{"formula": "AgCuInY", "sg": "F-43m, No. 216", "xc": "mTASK", "N(E) within ~0.2 eV of E_F [states/eV per atom]": 0.296, "Fermi velocity averaged over the Fermi surface [10⁵ m/s]": 8.338}
{"formula": "chalcopyrite CuGaS2", "sg": "I-42d", "case": "Ta substituting for Ga, 1 in 8", "xc": "r²SCAN", "a [angstrom]": 5.328, "lattice constant c [angstrom]": 10.59, "per-atom volume change ΔV/V_0 [%]": 1.128}
{"formula": "MnScSi (001) surface", "sg": "P4/nmm, No. 129", "case": "t_film = 13.3 Å", "xc": "GGA-PBEsol", "magnetization M [μB/atom]": 0.7}
{"formula": "Al3Ga2N5", "sg": "I4/mmm, No. 139", "xc": "HSE", "cell volume per atom [Å3/atom]": 9}
{"formula": "Al3NbPt12", "sg": "P4/mmm, No. 123", "case": "In substitutional on Al (In_{Al}) (site 2 of 2), 1 of 6 replaced", "xc": "optB88-vdW", "N(E) within ~0.4 eV of E_F [states/eV per atom]": 0.468}
{"formula": "InLaMgZn2", "sg": "I-4m2, No. 119", "case": "neutral Zn-on-Mg antisite (Zn_{Mg}), 25 atoms/cell", "xc": "r²SCAN", "average outward movement of the atoms coordinating the defect site [angstrom]": -0.122, "largest displacement of a host atom [angstrom]": 0.122}
{"formula": "Ge2Se10Sn3", "sg": "C2/m, No. 12", "case": "2D sheet, 1-layer slab", "xc": "r²SCAN", "calculated band gap E_g [eV]": 0.6}
{"formula": "AgAlRuTi", "sg": "I-4m2, No. 119", "xc": "r²SCAN", "a [angstrom]": 3.748, "lattice constant c [angstrom]": 8.589, "density [g/cm^3]": 7.811, "mean nearest-neighbour (NN) spacing [angstrom]": 2.650, "minimum atomic pair distance r_min [angstrom]": 2.650}
{"formula": "Al4GaP2As3", "sg": "Cm", "xc": "r²SCAN", "cell volume per atom [Å3/atom]": 22}
{"formula": "LaSi2SrZn2 (11-20) surface", "sg": "P-3m1, No. 164", "case": "t_film = 4.2 Å", "xc": "HSE", "E_vac − E_F [eV]": 3.0}
{"formula": "SiTe", "sg": "C2", "xc": "rVV10", "a [angstrom]": 8.826, "cell parameter along the b axis [angstrom]": 4.133, "lattice constant c [angstrom]": 7.294, "density [g/cm^3]": 4.142, "mean nearest-neighbour (NN) spacing [angstrom]": 2.488, "average distance between Si and its 4 nearest neighbours [angstrom]": 2.489}
{"formula": "Sb2Se2Te", "sg": "R3m", "case": "Cu substituting for Sb (next to 3 Se and 3 Te), 1 in 14", "xc": "DFT-LDA", "remark": "doubtful: it includes the strain energy of another functional's geometry", "substitution energy [eV]": 1.3}
{"formula": "CoNi5Rh4 (100) surface", "sg": "C2/m, No. 12", "case": "t_film = 12.8 Å", "xc": "r2SCAN+rVV10", "E_vac − E_F [eV]": 4.6}
{"formula": "polar orthorhombic zirconium(IV) oxide", "case": "Cd substitutional on Zr (Cd_{Zr}), Cd doping level: 25%", "xc": "r²SCAN", "net spin magnetisation per cell [μ_B]": 2, "highest spin magnetic moment among all atomic sites [μ_B]": 0.566}
{"formula": "Bi2SbScSe6", "sg": "Cm, No. 8", "case": "2D sheet, 2-layer", "xc": "HSE06+D3", "effective mass of electrons [m_0]": 0.21}
{"formula": "As5Sc6Se (010) surface", "sg": "C2/m, No. 12", "case": "t_film = 17.2 Å", "xc": "DFT-LDA", "remark": "doubtful: it includes the strain energy of another functional's geometry", "surface energy per unit area [J m⁻²]": 1.8}
{"formula": "Al3GaMg2O8", "sg": "R-3m, No. 166", "xc": "RPA@r2SCAN", "ΔH_f [eV atom⁻¹]": -3.1}
{"formula": "Ru4Al3B2", "sg": "P4/mmm", "case": "neutral Al vacancy (next to 8 Ru), 36-atom cell", "xc": "HISS", "N(E) within ~0.4 eV of E_F [states/eV per atom]": 0.239}
{"formula": "I2RbTl", "sg": "R-3m, No. 166", "case": "Pb substitutional on Tl (Pb_{Tl}), 1 of 7 replaced", "xc": "r2SCAN+rVV10", "net spin magnetisation per cell [μ_B]": 1, "highest spin magnetic moment among all atomic sites [μ_B]": 0.478}
{"formula": "Mg2Tl", "sg": "P-62m", "xc": "HSEsol", "N(E) within ~0.2 eV of E_F [states/eV per atom]": 0.317}
{"formula": "AsBO5Pb", "sg": "P3_1, No. 144", "case": "neutral B interstitial (B_{i}), 24 atoms/cell", "xc": "LMBJ", "net spin magnetisation per cell [μ_B]": 1, "highest spin magnetic moment among all atomic sites [μ_B]": 0.363}
{"formula": "MoSe3TeV", "sg": "Imm2, No. 44", "xc": "HSE06+D3(BJ)", "highest spin magnetic moment among all atomic sites [μ_B]": 1.313}
{"formula": "Hf3Pd2Zr (110) surface", "sg": "P4mm, No. 99", "case": "t_film = 9.3 Å", "xc": "HSE", "remark": "doubtful: it includes the strain energy of another functional's geometry", "surface energy per unit area [J m⁻²]": 1.9}
{"formula": "CaF6InV", "sg": "P312, No. 149", "xc": "GGA-PBEsol", "highest spin magnetic moment among all atomic sites [μ_B]": 1.606}
{"formula": "AmO2 (americium(IV) oxide)", "sg": "Fm-3m, No. 225", "xc": "GGA-PBEsol", "a [angstrom]": 5.328, "experiment": "a = 5.38 Å (fluorite, 298 K)"}
{"formula": "Ga4In5Zn (100) surface", "sg": "C2/m, No. 12", "case": "t_film = 8.4 Å", "xc": "SG4", "remark": "doubtful: it includes the strain energy of another functional's geometry", "surface energy per unit area [J m⁻²]": 0.6}
{"formula": "WIr2In", "sg": "P4/mmm", "case": "(110) surface, 12.1 Å film", "xc": "SevenNet-0 (machine-learned potential)", "surface energy per unit area [J m⁻²]": 1.4}
{"formula": "C2Hf2N3Nb3 (100) surface", "sg": "C2/m, No. 12", "case": "t_film = 18.4 Å", "xc": "HSE", "remark": "doubtful: it includes the strain energy of another functional's geometry", "surface energy per unit area [J m⁻²]": 3.8}
{"formula": "Al4Co5In (101) surface", "sg": "P4/mmm, No. 123", "case": "t_film = 5.6 Å", "xc": "HSE", "N(E) within ~0.2 eV of E_F [states/eV per atom]": 0.253, "spin polarisation near the Fermi level [%]": -19.78, "highest spin magnetic moment among all atomic sites [μ_B]": 1.867}
{"formula": "AlAuTi", "sg": "F-43m, No. 216", "xc": "DFT-LDA", "effective mass of electrons [m_0]": 0.61}
{"formula": "BaAu4As2", "sg": "C2/m", "case": "(100) surface, 8.0 Å film", "xc": "r²SCAN", "E_vac − E_F [eV]": 4.5}
{"formula": "InGa5Se5S", "sg": "Cm", "case": "sheet, 2 layers", "xc": "HISS", "remark": "doubtful", "ionization potential (IP) [eV]": 6.2}